crystal & space group & case & functional & remark & result \\
\hline
sapphire (Al2O3) & - & complex of a C atom occupying an Al lattice site and a Mg atom occupying an Al lattice site, charge +3, spin 3/2, about C1 symmetry, nucleus: O with 3 Al at 1.87 to 2.01 Å, 2.75 Å from the atom with the most spin & DD-PBE0 on HSE06 geometries & the ground state is unsure & ¹⁷O hyperfine coupling (Axx + Ayy + Azz)/3 -20.6 MHz; anisotropic ¹⁷O hyperfine coupling constant b (A∥ = a + 2b) -39.2 MHz; ¹⁷O NQCC -12.0 MHz; net spin within the atom's Voronoi cell 0.761 electrons \\
argutite (GeO2) & - & As atom occupying a Ge lattice site, charge 0, spin 1/2, about D2h symmetry, nucleus: O with 2 Ge at 1.87 to 1.91 Å and 1 As at 1.93 Å, 1.93 Å from the atom with the most spin, mean of 4 alike & DD-PBE0 on HSE06 geometries & this charge is never the stable one & ¹⁷O hyperfine coupling (Axx + Ayy + Azz)/3 -109 MHz; anisotropic ¹⁷O hyperfine coupling constant b (A∥ = a + 2b) -15.9 MHz; ¹⁷O NQCC 8.24 MHz; net spin within the atom's Voronoi cell 0.098 electrons \\
ordered Hf0.5Zr0.5O2 & Pc & complex of a Ga atom occupying a Hf lattice site and an O vacancy defect, polar orthorhombic phase, Hf and Zr in alternate (001) planes, charge +2, spin 1/2, on the O site with 2 Hf and 1 Zr at a mean 2.11 Å, about C1 symmetry, nucleus: O with 1 Ga at 1.93 Å and 2 Zr at 2.12 to 2.25 Å, 2.64 Å from the atom with the most spin & PBEsol on HSE06 geometries & - & ¹⁷O hyperfine coupling (Axx + Ayy + Azz)/3 -3.92 MHz; anisotropic ¹⁷O hyperfine coupling constant b (A∥ = a + 2b) -10.4 MHz; ¹⁷O NQCC -2.63 MHz; net spin within the atom's Voronoi cell 0.064 electrons \\
ferroelectric orthorhombic HfO2 & - & complex of a C atom occupying an O lattice site and a Ti atom occupying a Hf lattice site, charge +1, spin 1/2, on the O site with 3 Hf at a mean 2.10 Å, about C1 symmetry, nucleus: O with 2 Hf at 2.03 to 2.08 Å and 1 Ti at 2.17 Å, 2.78 Å from the atom with the most spin & PBEsol on HSE06 geometries & this charge is never the stable one; the electron may be partly the host's own & ¹⁷O hyperfine coupling (Axx + Ayy + Azz)/3 -5.24 MHz; anisotropic ¹⁷O hyperfine coupling constant b (A∥ = a + 2b) -3.39 MHz; ¹⁷O NQCC -1.76 MHz; net spin within the atom's Voronoi cell 0.024 electrons \\
cubic Y2O3 & Ia-3 & Ge on Y's site next to interstitial H, charge +1, spin 1/2, on the Y site with 6 O at a mean 2.28 Å, about C1 symmetry, nucleus: O with 1 Ge at 1.82 Å and 3 Y at 2.32 to 2.47 Å, 1.82 Å from the atom with the most spin & HSE06 & this charge is never the stable one & ¹⁷O hyperfine coupling (Axx + Ayy + Azz)/3 -41.6 MHz; anisotropic ¹⁷O hyperfine coupling constant b (A∥ = a + 2b) -13.9 MHz; ¹⁷O NQCC -4.81 MHz; η 0.32; net spin within the atom's Voronoi cell 0.081 electrons; s-orbital spin population in the atom's PAW sphere 0.005 electrons \\
bixbyite In2O3 & - & Os atom occupying an In lattice site, charge +3, spin 1, on the In site with 6 O at a mean 2.19 Å, about C2 symmetry, nucleus: O with 1 Os at 1.87 Å and 3 In at 2.34 to 2.43 Å, 1.87 Å from the atom with the most spin, mean of 2 alike & HSE06 & - & ¹⁷O hyperfine coupling (Axx + Ayy + Azz)/3 -6.83 MHz; anisotropic ¹⁷O hyperfine coupling constant b (A∥ = a + 2b) 6.14 MHz; ¹⁷O NQCC 3.93 MHz; η 0.87; net spin within the atom's Voronoi cell 0.141 electrons; s-orbital spin population in the atom's PAW sphere 0.002 electrons \\
monoclinic ZrO2 & - & complex of a Nb atom occupying a Zr lattice site and a F interstitial defect, charge -1, spin 1/2, about C1 symmetry, nucleus: O with 3 Zr at 2.16 to 2.24 Å and 1 Nb at 2.24 Å, 2.24 Å from the atom with the most spin & PBEsol on HSE06 geometries & - & ¹⁷O hyperfine coupling (Axx + Ayy + Azz)/3 -2.09 MHz; anisotropic ¹⁷O hyperfine coupling constant b (A∥ = a + 2b) -3.18 MHz; ¹⁷O NQCC 0.42 MHz; net spin within the atom's Voronoi cell 0.027 electrons \\
zircon-type ZrSiO4 & - & complex of an O vacancy defect and an O vacancy defect, charge -3, spin 1/2, about C1 symmetry, nucleus: O with 1 Si at 1.61 Å and 2 Zr at 2.18 to 2.42 Å, 3.73 Å from the atom with the most spin & r2SCAN on HSE06 geometries & in a test radical the isotropic part was over 25% off the all-electron value & ¹⁷O hyperfine coupling (Axx + Ayy + Azz)/3 -6.66 MHz; anisotropic ¹⁷O hyperfine coupling constant b (A∥ = a + 2b) -1.17 MHz \\
β-Ga2O3 & C2/m & Hf on Ga's site next to Li on Ga's site, charge 0, spin 1/2, on the Ga site with 6 O at a mean 2.00 Å and the Ga site with 6 O at a mean 2.00 Å, about C1 symmetry, nucleus: O with 2 Ga at 1.80 to 1.81 Å and 1 Li at 1.98 Å, 2.91 Å from the atom with the most spin & r2SCAN on HSE06 geometries & in a test radical the isotropic part was over 25% off the all-electron value & ¹⁷O hyperfine coupling (Axx + Ayy + Azz)/3 -13.6 MHz; anisotropic ¹⁷O hyperfine coupling constant b (A∥ = a + 2b) -12.3 MHz \\
α-quartz SiO2 & P3_221 & complex of an As atom occupying a Si lattice site and a Zr atom occupying a Si lattice site, charge 0, spin 1/2, about C1 symmetry, nucleus: O with 1 Si at 1.63 Å and 1 As at 1.75 Å, 1.75 Å from the atom with the most spin & DD-PBE0 on HSE06 geometries & this charge is never the stable one & ¹⁷O hyperfine coupling (Axx + Ayy + Azz)/3 -38.0 MHz; anisotropic ¹⁷O hyperfine coupling constant b (A∥ = a + 2b) -9.52 MHz; ¹⁷O NQCC -7.58 MHz; net spin within the atom's Voronoi cell 0.051 electrons \\
rock-salt MgO & - & complex of a Ga atom occupying a Mg lattice site and a N atom occupying an O lattice site, charge +1, spin 1/2, about C2v symmetry, nucleus: O with 6 Mg at 2.10 to 2.14 Å, 2.92 Å from the atom with the most spin, mean of 2 alike & r2SCAN on HSE06 geometries & in a test radical the isotropic part was over 25% off the all-electron value & ¹⁷O hyperfine coupling (Axx + Ayy + Azz)/3 -13.8 MHz; anisotropic ¹⁷O hyperfine coupling constant b (A∥ = a + 2b) -9.60 MHz \\
tetragonal SrTiO3 & I4/mcm & Re atom occupying a Ti lattice site, charge 0, spin 3/2, about C4h symmetry, nucleus: O with 2 Ti at 1.93 to 1.98 Å and 3 Sr at 2.75 to 2.76 Å, 4.38 Å from the atom with the most spin, mean of 24 alike & r2SCAN on HSE06 geometries & some of the distortion may be the host's own; in a test radical the isotropic part was over 25% off the all-electron value & ¹⁷O hyperfine coupling (Axx + Ayy + Azz)/3 -0.10 MHz; anisotropic ¹⁷O hyperfine coupling constant b (A∥ = a + 2b) -0.20 MHz \\
HfSiO4 & I4_1/amd & complex of a Ti atom occupying a Hf lattice site and an O vacancy defect, charge -1, spin 1/2, about Cs symmetry, nucleus: O with 1 Si at 1.68 Å and 2 Hf at 2.13 to 2.21 Å, 4.47 Å from the atom with the most spin & PBEsol on HSE06 geometries & - & ¹⁷O hyperfine coupling (Axx + Ayy + Azz)/3 3.13 MHz; anisotropic ¹⁷O hyperfine coupling constant b (A∥ = a + 2b) 0.51 MHz; ¹⁷O NQCC -2.38 MHz; net spin within the atom's Voronoi cell -0.004 electrons \\
rutile TiO2 & - & Ir atom occupying a Ti lattice site, charge +1, spin 1, about D2h symmetry, nucleus: O with 3 Ti at 1.88 to 1.99 Å, 5.39 Å from the atom with the most spin, mean of 4 alike & HSE06 & - & ¹⁷O hyperfine coupling (Axx + Ayy + Azz)/3 -0.26 MHz; anisotropic ¹⁷O hyperfine coupling constant b (A∥ = a + 2b) -0.35 MHz; net spin within the atom's Voronoi cell 0.004 electrons; spin-up minus spin-down p occupation in the atom's PAW sphere 0.004 electrons \\